diffusion of the Si vacancy along the coincidence interface of C54 TiSi2(001) with Ta-terminated WC-type TaN(0001), matched at 7:19 surface cells, rotated by 4.2°, TaN strained by -1.2% and -1.8%, with a the shortest axis and c the longest
functional: DFT-PBEsol
remark: the same calculation in r2SCAN missed its lab check; an idealized interface
migration barrier (along [110]): 0.28 eV
migration barrier (in the plane, perpendicular to [110]): 0.28 eV
migration barrier in the easiest direction minus the bulk's: -0.20 eV
migration barrier in the easiest direction minus the bulk's, plus the segregation energy: -1.20 eV

otherwise clean InN(11-20), reaction NH3(g) + H* → NH2* + H2(g) (exchange with a surface group; the molecule's H atom bonds to the surface group's H atom, and the rest of the molecule stays on the surface) at a surface In atom, 1.40 nm² cell
functional: RPBE//r²SCAN+rVV10
remark: not checked against measurements; a higher saddle may lie on the way; a lower path may exist; the barrier may be largely the molecule's release from another site; the saddle covers only a later part of the step
activation barrier (from the adsorbed state): 1.47 eV
transition-state energy (relative to the separated reactants): 0.46 eV
overall barrier (largest rise from any state to a later one, desorption included): 1.47 eV

an N dangling bond (backed by two Ga and one Al) with Se in place of the N near the interface of Al2O3 on Al0.25Ga0.75N(0001), 1.3 Å into the Al0.25Ga0.75N from interface 2, the N face, (000-1), of Al0.25Ga0.75N against Al2O3
functional: DFT-HSE06
remark: one site in one model
net spin moment (charge state 0): 0.00 μB
length of the Se atom's shortest bond, to Al (charge state 0): 2.343 Å
intrinsic atomic orbital (IAO) charge of the Se atom (charge state 0): -0.10 e

thermal ALD of ZrAl3 on Al-terminated D023-ZrAl3(110) from ZrF4, then Al(N(CH3)2)3, then H2, doses: 10 Pa for 2 s then 100 Pa for 10 s then 100 Pa for 10 s, with 5 s purges
functional: a mean-field microkinetic model on r²SCAN+rVV10//rev-vdW-DF2 (worse than guessing on published processes)
remark: this model missed its lab check; saturation is unsure, as dense layers rebuild the surface; no growth of ZrAl3, with solid AlN favoured; that may be false, as this functional puts deposition too far uphill
net Al growth per cycle (100 °C): 0.00 atoms/nm²
net Zr growth per cycle (100 °C): 0.00 atoms/nm²

second transition state in the aqueous oxidation of the Ge-Si bond of GeH2(SiH3)-SiH3 (a cluster model of SiGe) by H2O2, 6 further explicit waters, etchant at 1 mol/L, multistep oxidation; at this point: Ge-Si breaks
functional: B3LYP-D4/C-PCM
Ge-Si distance (bond to the leaving group): 2.979 Å
magnitude of the imaginary frequency: 64 cm-1

thermal (non-plasma) ALD of TiSi2 on the Si/Ti-terminated C54-TiSi2(131) surface (lattice axes a < b < c), TiI4 first, then SiH4, then H2, doses: 10 Pa for 2 s then 100 Pa for 10 s then 100 Pa for 10 s, with 5 s purges
functional: a mean-field microkinetic model on RPBE//rev-vdW-DF2 (worse than guessing on published processes)
remark: this model missed its lab check; some by-products' volatility is assumed; saturation is unsure, as dense layers rebuild the surface; etching; that may be false, as this functional puts deposition too far uphill; etching may be this functional's error
net Si growth per cycle (400 °C): -7.2 atoms/nm²
net Ti growth per cycle (400 °C): -3.6 atoms/nm²

SiH2I/iPr-dad-covered CoSi2(111) (Si-terminated, 0.7 iPr-dad/nm²), 1.49 nm² cell, iPr-dad: 1,4-diisopropyl-1,4-diazabutadiene
functional: optB88-vdW//rev-vdW-DF2
remark: the same calculation in rev-vdW-DF2 missed its lab check on clean surfaces
formation energy (against SiH4(g), HI(g) and H2(g)): -1.99 eV

α-cristobalite SiO2(101) with 4.9 NH2 per nm², etch step (*O)SiF3 + Cl2(g) → *OCl + SiClF3(g) (Cl2 breaking the last Si-O back bond; once the site has reacted with 2 HF), 1.63 nm² cell
functional: r²SCAN+rVV10
remark: the surface is metastable, as it has a lower form
highest occupied level of the slab (after the step, with any gaseous product gone, relative to vacuum): -6.02 eV
lowest unoccupied level of the slab (after the step, with any gaseous product gone, relative to vacuum): -2.37 eV
change in the cell's outward dipole (after the step, with any gaseous product gone, from the surface before the step): 0.18 e Å